Calculated properties

We ran r2SCAN on monoclinic Li2C2O4 in P2_1/c, no. 14 and found that its calculated density is 2.27 g cm⁻³, its energy relative to the most stable decomposition products is 65 meV/atom and its cohesive energy E_c is 5.43 eV per atom.

When NaMnSb in P4/nmm is calculated with r2SCAN, the calculated density is 4.47 g cm⁻³, the energy relative to the most stable decomposition products is -152 meV/atom and the cohesive energy E_c is 2.80 eV per atom. Experiment gives it a density of 4.39 g/cm³ (Cu2Sb type, measured density).